1. sapphire (aluminium oxide), Cd_{Al} center, lowest formation energy configuration for each q: r²SCAN (remark: the supercell may bias an open shell's anisotropy; not checked against measurements) slope of the formation energy with tensile biaxial strain in the (001) plane (charge +1, Fermi level at the valence band top) -205 meV/%, slope of the formation energy with tensile strain under uniaxial stress along [100] (charge +1, Fermi level at the valence band top) -72 meV/%
2. β-gallia (space group C2/m, no. 12), Fe_{Ga} center, lowest formation energy configuration for each q: DD-r²SCAN (remark: the supercell may bias an open shell's anisotropy; not checked against measurements) slope of the formation energy with tensile biaxial strain in the (001) plane (charge 0) -34 meV/%, slope of the formation energy with tensile strain under uniaxial stress along [100] (charge 0) -9 meV/%